Simulation summary

r2SCAN predicts that Ni₂AuZn₃ (space group No. 123) has an intensity reflection coefficient at 450 nm of 41 %, an intensity reflection coefficient at 550 nm of 53 %, an intensity reflection coefficient at 633 nm of 64 % and an intensity reflection coefficient at 650 nm of 66 %.
HSE06 predicts that La₃OS₃ (space group No. 62) has a calculated bandgap energy of 0.19 eV.
r2SCAN gives Mg5Rh6P (space group Immm) a Rh 4d partial density of states at the Fermi level per eV per Rh atom of 0.39 and a P 3p partial density of states at the Fermi level per eV per P atom of 0.20.
r2SCAN+rVV10 gives TlPrIn₂I₆ (space group No. 146) a main component Vzz of the EFG tensor at Tl of 5.89 ×10²¹ V/m² and an EFG asymmetry parameter η at the Tl site of 0.00.